First-principles data

At the hybrid DFT (HSE06) level, an O vacancy with added H and F near the interface of amorphous SiO2 on amorphous InGaZnO4 (3.3 Å into the amorphous InGaZnO4 from interface 1) (remark: one site in one model; includes a wider rearrangement of the stack; a lower structure may be missing; not checked against measurements) shows a binding energy (positive if bound) relative to free H and F atoms, charge +2 before and after of 7.35 eV, an energy released on binding free H and F atoms, Fermi level at the valence band maximum of amorphous InGaZnO4 of 7.35 eV, a dissociation energy into a free H atom plus a free F atom, Fermi level at midgap of amorphous InGaZnO4 of 7.35 eV and an energy to remove one H and one F atom to the free-atom limit, Fermi level at the bottom of the a-InGaZnO4 conduction band of 7.35 eV.